monoclinic SnHfSe<sub>2</sub>Te<sub>2</sub>(100) (space group C2/m), film thickness 12.5 Å by PBEsol → electronic density of states near the Fermi level (within about 0.2 eV) 0.388 states/eV per atom
AlK<sub>2</sub>F<sub>6</sub>, (10-10) film, about 10 Å thick, orientation given in the ordered crystal's axes, with rubidium in place of the outermost potassium by r2SCAN → vacuum work function 7.3 eV
tetragonal AlZnFe<sub>2</sub> (space group I-4m2) by PET-OMat-S (machine-learned potential) → elastic stiffness c44 79.23 GPa, Poisson's ratio (Hill) 0.335
LuIrSn (space group P-62m), (10-10) surface, 12.9 Å film by HSE06 → vacuum work function 3.8 eV
tetragonal InCo<sub>8</sub>(001) (space group I4/mmm), film thickness 7.1 Å by HSE06 → theoretical band gap E<sub>g</sub> 0.0 eV
GaAl5N6 (space group Amm2), neutral N vacancy (site 2 of 6), 48-atom cell by HSE06 → theoretical width of the largest electronic gap close to E<sub>F</sub> 2.317 eV, theoretical ε(lowest unoccupied) − ε(highest occupied) 0.991 eV, total magnetic moment per cell 1 μB, maximum atom-resolved spin moment 0.075 μB
tetragonal PtPdGe (space group I-4m2) by PBEsol → electronic density of states near the Fermi level (within about 0.2 eV) 0.276 states/eV per atom, avg. Fermi velocity v<sub>F</sub> 9.803 10⁵ m/s, arithmetic mean of the Voigt and Reuss shear moduli 44.82 GPa, aggregate Young's modulus Y (VRH) 124.3 GPa, elastic stiffness c11 226.3 GPa, elastic stiffness c12 178.1 GPa
rhombohedral Ti<sub>3</sub>Zr<sub>2</sub>Hf<sub>2</sub>N<sub>7</sub> (space group R3m), O atom occupying a N lattice site (site 2 of 7), 14.3% O substitution by HSE06 → electronic density of states near the Fermi level (within about 0.4 eV) 0.313 states/eV per atom
monoclinic SnAg<sub>2</sub>SSe<sub>2</sub> (space group Cm), Cd atom occupying an Ag lattice site, 1-in-12 replacement by PBEsol (remark: doubtful) → substitutional energy -0.6 eV
CoAl (space group P3m1), (11-20) surface, 8.0 Å film by PBEsol → electronic density of states near the Fermi level (within about 0.2 eV) 0.868 states/eV per atom, spin polarisation in the vicinity of the Fermi level -49.18 %, maximum atom-resolved spin moment 1.501 μB
triclinic NaTePO<sub>5</sub> (space group P-1) by PBEsol+D3(BJ) → m<sub>e</sub>* 1.30 m₀
rhombohedral Al<sub>4</sub>Ni<sub>2</sub>CoIr (space group R-3m), neutral Ir vacancy defect, supercell size: 32 atoms by r2SCAN (remark: doubtful: the result may have an error that comes from the set-up or the analysis) → mean outward relaxation of the nearest neighbours around the defect -0.033 Å
tetragonal Cu<sub>2</sub>AgI<sub>4</sub> (space group I-4) by GFN1-xTB (tight binding) → electronic density of states near the Fermi level (within about 0.4 eV) 1.459 states/eV per atom
AlB2-type titanium diboride by HSE06 (remark: doubtful: it includes the strain energy of another functional's geometry) → E<sub>form</sub> -1.2 eV atom⁻¹ [measured: formation enthalpy -77.4 kcal/mol (298 K, oxygen bomb calorimetry)]
Co4ZnGa3 (space group P4/mmm), (110) surface, 6.0 Å film by PBEsol+DMFT → theoretical band gap E<sub>g</sub> 0.0 eV
monoclinic CdZnCu<sub>4</sub>Ge<sub>2</sub>Te<sub>8</sub> (space group C2) by PET-MAD-S 1.6 (machine-learned potential) → arithmetic mean of the Voigt and Reuss shear moduli 21.30 GPa, aggregate Young's modulus Y (VRH) 55.94 GPa, maximum phonon frequency at Γ (simulation cell) 208.1 1/cm, energy of mixing ΔE<sub>mix</sub> (reference states: Cu<sub>2</sub>CdGeTe<sub>4</sub> and Cu<sub>2</sub>ZnGeTe<sub>4</sub>, both in space group C2) 2.404 meV per atom, Poisson's ratio (Hill) 0.313, polycrystalline P-wave velocity 3.635 km s⁻¹